V_O near the a-HfO$_2$/a-In$_3$GaZn$_2$O$_8$ interface (3.9 Å into the amorphous In3GaZn2O8 from interface 2, at a site bonded to 4 In) was studied in HSE06 hybrid DFT (remark: one site in one model; one charge is only metastable; the glass itself may hold the carrier; the defect moves or rebonds away from this site; not converged with the cell's size; a lower structure may be missing; this method missed its lab check), where its E$_t$ − E$_v$ (+2/0), a-In$_3$GaZn$_2$O$_8$ equals 2.98 eV, its CTL (+2/0) depth below the a-In$_3$GaZn$_2$O$_8$ CBM equals -0.71 eV, its E$_t$ − E$_v$ (+2/0), a-HfO$_2$ equals 3.09 eV and its CTL (+2/0) depth below the a-HfO$_2$ CBM equals 2.46 eV.
Within ωB97M-V//r2SCAN+rVV10, ZrCl$_4$ adsorbed on a clean amorphous InGaZnO$_4$ surface (coverage 0.86 per nm², intact) (remark: not checked against measurements; one small patch, and a learned potential made the glass) is found to have an adsorption energy (negative if bound) of -3.93 eV.
The reaction Ru(dmbd)(CO)2* + H2 → RuH(CO)2(dmbd·H)* on amorphous Al2O3 with 7.2 OH per nm², carrying the product of Ru(dmbd)(CO)3 → Ru(dmbd)(CO)2* + CO (1.11 nm² cell, gas at 10 Pa) was studied in transition-state theory on rev-vdW-DF2//r2SCAN+rVV10 (remark: not checked against measurements; a higher saddle may lie on the way; an unconfirmed saddle; from a constrained structure, not a true saddle; one patch of a glass that a learned potential made; the product can fall back, so it assumes a further step that takes 1 s; the slab has a lower form), where its log10 of the site-normalized net reaction rate in s⁻¹ at 150 °C, with competing channels neglected equals -11.2, its log10 of the site-normalized net reaction rate in s⁻¹ at 250 °C, with competing channels neglected equals -10.9, its log10 of the site-normalized net reaction rate in s⁻¹ at 350 °C, with competing channels neglected equals -10.8 and its log10 of the site-normalized net reaction rate in s⁻¹ at 450 °C, with competing channels neglected equals -10.6.
Within ωB97M-V//r2SCAN+rVV10, a full inhibitor layer of 1,2,4-triazole (bound by triazole + OH* → C2H2N3* + H2O) on amorphous SiO$_2$ with 4.1 OH/nm² (1.45 nm² cell, 3.4 molecules per nm²) (remark: r2SCAN+rVV10 missed its lab check on layers' densities and losses; one patch of a glass that a learned potential made; the full layer is unfavourable at 200 °C and 100 Pa; the slab has a lower form; this layer may not form) is found to have a mean ΔE$_{rxn}$ per molecule of 0.41 eV and a reaction energy of re-inserting the least stable molecule into the layer of 0.57 eV.